Q: What does r2SCAN+D3(BJ) give for Ga2Al3As5 in I-4m2 (+0.8% biaxial strain in the (001) plane)?
A: The volume per atom is 23 Å³/atom.

Q: What does PET-MAD-S 1.6 (machine-learned potential) give for Zr<sub>2</sub>TiN<sub>3</sub> (zirconium titanium nitride) in C2/m, no. 12?
A: The shear modulus (VRH average) is 137.3 GPa and the Hill Young's modulus E<sub>H</sub> is 340.4 GPa.

Task: estimate the PBEsol result for FeSeS in Pmn21 (-1.2% biaxial strain in the (100) plane).
Answer: lattice parameter along the a axis 3.478 Å, unit-cell parameter b 4.510 Å, c lattice constant 5.463 Å, mass density 6.468 g/cm³, mean nearest-neighbour (NN) spacing 2.227 Å and shortest center-to-vertex distance in the S coordination polyhedron 2.195 Å

Q: What does PBE+D3(BJ) give for Li<sub>3</sub>AgAuBr<sub>5</sub> (lithium silver gold bromide) in Imm2, no. 44?
A: The mass density is 5.621 g/cm³, the mean nearest-neighbour (NN) spacing is 2.704 Å, the lattice parameter along the a axis is 3.914 Å, the unit-cell parameter b is 5.441 Å, the c lattice constant is 20.12 Å and the mean first-shell distance ⟨R⟩ for the Br site is 2.723 Å.

Q: What does MACE-MPA-0 (machine-learned potential) give for hcp Cu (+3% [11-20] uniaxial strain)?
A: The total energy per atom referenced to zero strain is 3.483 meV atom⁻¹ and the uniaxial stress (tension positive) is 2.854 GPa.

Task: estimate the r²SCAN result for HfGeSi<sub>2</sub>O<sub>8</sub> in C2/m, no. 12.
Answer: calculated band gap 4.1 eV

Q: What does LDA give for KMoTl<sub>2</sub>F<sub>6</sub> (potassium molybdenum thallium fluoride) in Fm-3m, no. 225 (remark: doubtful: the gap is so narrow that the bands may be crossed or inverted)?
A: The calculated band gap is 0.1 eV.

Q: What does HSE03 give for ordered InP<sub>0.5</sub>As<sub>0.5</sub> in R3m, no. 160?
A: The calculated band gap is 0.7 eV.